{"formula": "In₇P₄As₂Sb", "sg": "Cm", "case": "V_In⁰ (site 6 of 7), 42-atom host supercell", "xc": "DFT-PBEsol", "computed ε(lowest unoccupied) − ε(highest occupied) [eV]": 0.000}
{"formula": "ordered Y₂Ru₃Si₀.₂₅Ge₄.₇₅", "sg": "C2", "xc": "DFT-HSE06", "computed ε(lowest unoccupied) − ε(highest occupied) [eV]": 0.000}
{"formula": "Ge₂Si₉C", "sg": "Cm", "case": "Ga_Si (site 3 of 5), 1 out of 36", "xc": "DFT-r2SCAN", "computed ε(lowest unoccupied) − ε(highest occupied) [eV]": 0.000}
{"formula": "Pb3SnSe2Te2", "sg": "P1", "case": "Bi substituting for Te (next to 4 Pb and 2 Sn), 1 in 8", "xc": "DFT (LDA)", "computed ε(lowest unoccupied) − ε(highest occupied) [eV]": 0.000}
{"formula": "zinc-blende CdTe", "sg": "F-43m", "case": "W substituting for Cd, 1 in 16", "xc": "CAM-B3LYP", "computed ε(lowest unoccupied) − ε(highest occupied) [eV]": 2.252}
{"formula": "K₄RhO₅", "sg": "I4", "case": "Cuᵢ⁰, 30-atom host supercell", "xc": "DFT-HSE06", "computed ε(lowest unoccupied) − ε(highest occupied) [eV]": 0.809, "total magnetization of the cell [μ_B]": 8, "maximum local spin moment [μ_B]": 1.307}
{"formula": "HCuOF", "sg": "P2₁/c", "case": "V_F⁰, 32-atom host supercell", "xc": "DFT-PBEsol", "computed ε(lowest unoccupied) − ε(highest occupied) [eV]": 0.000}
{"formula": "C40 CrSi₂", "sg": "P6₂22", "case": "Ag_Si, 1 out of 18", "xc": "DFT-HSE06", "remark": "doubtful: a missing or small moment may come from starting with too little spin, or none", "computed ε(lowest unoccupied) − ε(highest occupied) [eV]": 0.000}
{"formula": "In₄Ga₃As₄Sb₃", "sg": "R3m", "case": "Te_As (next to 4 Ga), 25% Te-doped", "xc": "N12", "computed ε(lowest unoccupied) − ε(highest occupied) [eV]": 0.000}
{"formula": "K₃AlO₃", "sg": "C2/m", "case": "Cd_Al, 1 out of 4", "xc": "DD-r²SCANH", "computed ε(lowest unoccupied) − ε(highest occupied) [eV]": 4.032, "total magnetization of the cell [μ_B]": 1, "maximum local spin moment [μ_B]": 0.529}
{"formula": "wurtzite-stannite MgCu₂SiS₄", "case": "Pb_Si, 1 out of 4", "xc": "DFT (LDA)", "computed ε(lowest unoccupied) − ε(highest occupied) [eV]": 0.580}
{"formula": "InSiTe₃", "sg": "P3̄1m", "case": "Pt_Si, 1 out of 6", "xc": "DFT-HSE06", "computed ε(lowest unoccupied) − ε(highest occupied) [eV]": 0.000}
{"formula": "SnGe₅", "sg": "P3m1", "case": "V_Ge⁰ (site 3 of 10), 48-atom host supercell", "xc": "DFT-r2SCAN", "computed ε(lowest unoccupied) − ε(highest occupied) [eV]": 0.000}
{"formula": "stannite-type Cu₂HgGeS₄", "case": "Sc_Ge, 1 out of 4", "xc": "DFT (LDA)", "computed ε(lowest unoccupied) − ε(highest occupied) [eV]": 0.000}
{"formula": "ordered Ge₀.₂₅Si₀.₇₅", "sg": "Pmm2", "case": "V_Si⁰ (next to 1 Ge and 3 Si), 32-atom host supercell", "xc": "SCAN+rVV10", "computed ε(lowest unoccupied) − ε(highest occupied) [eV]": 0.000}
{"formula": "Sr3Al2Hf3O12", "sg": "R3", "case": "neutral Al vacancy (site 1 of 2), 40-atom cell", "xc": "DD-RSH-CAM", "computed ε(lowest unoccupied) − ε(highest occupied) [eV]": 4.373, "total magnetization of the cell [μ_B]": 3, "maximum local spin moment [μ_B]": 0.838}